{"formula": "amorphous Ga-Zn oxide (Ga:Zn = 1:2)", "case": "Ga atom (bonded to 4 O; 2.17 Å from the defect) at an O vacancy (charge +2; the missing O was bonded to 1 Ga and 2 Zn; nearest metals Zn at 1.9 Å, Ga at 2.2 Å, Zn at 2.6 Å, Ga at 3.2 Å and Ga at 3.9 Å)", "xc": "LAK on r2SCAN geometries", "remark": "such values missed their lab check; a learned potential made the glass; includes a lasting rearrangement of the glass", "quadrupole coupling C_Q of ⁷¹Ga [MHz]": 22.0}
{"formula": "MoN", "sg": "Pnma, no. 62", "case": "P bound to the Mo vacancy, P at a site neighboring 3 N", "xc": "r2SCAN+rVV10 on rescaled r2SCAN geometries", "remark": "not checked against measurements; the small cell strains the interstitial, raising its energy", "binding energy of interstitial P to the vacancy (positive if they attract, without zero-point energy) [eV]": 2.12, "binding energy of interstitial P to the vacancy (positive if they attract, with zero-point energy from r2SCAN) [eV]": 2.14}
{"formula": "chd adsorbed on Ru(0001) precovered with 1.9 chd per nm²", "case": "1.59 nm² cell, chd: 1,3-cyclohexadiene", "xc": "rev-vdW-DF2", "remark": "this method missed its lab check on clean surfaces", "adsorption energy (negative if bound) [eV]": -1.99}
{"formula": "Mg in place of one Ta atom 3.3 Å below the N-terminated ε-TaN(10-11) surface", "xc": "rev-vdW-DF2", "remark": "this method missed its lab check on pure metals", "substitution energy (Mg taken from solid Mg, Ta returned to solid Ta) [eV]": 1.91}